Simulation summary

Crystal & Symmetry & System & Functional & Remark & Result \\
\hline
VMo$_{5}$ & Cmmm & - & PET-OMat-S (machine-learned potential) & - & mean atomic volume 15.4 A^3/atom \\
Zn$_{2}$Sb$_{2}$O$_{7}$ & C2/c & keeping the Zn$_{2}$V$_{2}$O$_{7}$ lattice & DD-RSH-CAM+SOC & - & computed energy gap 4.40 eV \\
SrAgSi & P6$_{3}$/mmc & - & DFT (PBEsol) & - & electron-phonon resistivity at 300 K 34.6 μΩ-cm \\
LiScAuAl & F$\bar{4}$3m & - & HSE06 hybrid DFT & - & bulk modulus K 98 GPa \\
Ga$_{2}$BP$_{3}$ & P3m1 & - & HSE03 & - & computed lowest direct band-gap energy E$_{dir}$ 1.499 eV \\
Ta$_{2}$W$_{2}$Ru & P$\bar{1}$ & - & r2SCAN meta-GGA & - & mean atomic volume 16.2 A^3/atom \\
GaAl$_{5}$N$_{4}$P$_{2}$ & P3m1 & - & r2SCAN meta-GGA & - & mean atomic volume 13.3 A^3/atom \\
TaWMo4 & Cmmm & -2% biaxial strain in the (010) plane & r2SCAN meta-GGA & without LO-TO splitting & highest optical phonon frequency at Γ 286 1/cm \\
Li$_{3}$H$_{2}$At & I4/mmm & - & r2SCAN meta-GGA & - & highest Γ-point phonon frequency of the simulation cell 830.9 1/cm \\
In$_{2}$GaN$_{3}$ & P$\bar{3}$m1 & uniaxial [0001] strain of -1.5% & PBEsol0 & - & computed lowest direct band-gap energy E$_{dir}$ 2.473 eV \\
Sc$_{3}$In$_{4}$Si$_{2}$ & P$\bar{6}$2m & - & DFT (PBEsol) & - & electron-phonon resistivity at 300 K 74.2 μΩ-cm \\
L12 TaRh$_{3}$ & Pm$\bar{3}$m & - & DFT-LDA & without LO-TO splitting & highest optical phonon frequency at Γ 234 1/cm \\
Cs$_{2}$RbKCl$_{2}$F$_{2}$ & P2/m & - & r²SCAN+D3(BJ) & doubtful: the cell and its end members may not have kept one structure & excess enthalpy over a mechanical mixture of P2/m Cs$_{2}$RbKF$_{4}$ and P2/m Cs$_{2}$RbKCl$_{4}$ 116.0 meV atom⁻¹ \\
CaAg$_{3}$Zn$_{2}$ & Cmmm & - & PET-OMAD-S (machine-learned potential) & without LO-TO splitting & highest optical phonon frequency at Γ 217 1/cm \\
AgCu$_{2}$I$_{4}$ & P$\bar{4}$2m & - & r2SCAN meta-GGA & - & a-axis lattice constant 5.986 angstrom; unit-cell parameter c 6.360 angstrom; calculated density 5.410 g/cc; ⟨d$_{NN}$⟩ 2.621 angstrom; d$_{min}$(Ag–first shell) 2.793 angstrom; longest Ag–neighbour distance in the first coordination sphere 2.793 angstrom \\
La$_{2}$Lu$_{4}$CuAg & I4mm & - & optPBE-vdW & - & mean atomic volume 27.7 A^3/atom \\
Ti$_{2}$VCu & P4$_{2}$/mmc & keeping the Ti$_{2}$VAu lattice & OFR2 & - & density of electronic states g(E) within roughly 0.2 eV on either side of the Fermi level 0.986 states/eV per atom \\
Y4Ga2O & I4/mmm & - & r2SCAN meta-GGA & - & computed energy gap 0.00 eV \\
RbCsAg$_{2}$Au$_{2}$P$_{2}$ & C2 & - & HISS+SOC & doubtful: it includes the strain energy of another functional's geometry & excess enthalpy over a mechanical mixture of I$\bar{4}$m2 RbCsAu$_{4}$P$_{2}$ and I$\bar{4}$m2 RbCsAg$_{4}$P$_{2}$ -5.171 meV atom⁻¹ \\
PdAuCu$_{2}$ & R3m & - & DFT (PBEsol) & - & Debye temperature Θ$_{D}$ from the average sound velocity 278.9 K \\
ilmenite CdSnO$_{3}$ & - & +2.4% (10$\bar{1}$0) biaxial strain & r2SCAN meta-GGA & - & lowest zone-center optical phonon frequency (negative if imaginary) 99.38 1/cm; average ε$_{∞}$ 4.390; polarization-averaged long-wavelength refractive index 2.095 \\
Y$_{2}$ZrScP$_{2}$ & Immm & - & r2SCAN meta-GGA & - & mean atomic volume 20.9 A^3/atom \\
SiGe$_{4}$C & P3m1 & uniaxial [1$\bar{1}$00] strain of +0.75% & r2SCAN meta-GGA & without LO-TO splitting & highest optical phonon frequency at Γ 645 1/cm \\
RuNiMgGa & F$\bar{4}$3m & - & rVV10 & - & C$_{44}$ 85.42 GPa; Poisson's ratio from the Hill-averaged bulk and shear moduli 0.290; aggregate compressional wave velocity V$_{P}$ 5.542 km s⁻¹; isotropic aggregate V$_{S}$ 3.015 km s⁻¹; Debye temperature Θ$_{D}$ from the average sound velocity 416.6 K \\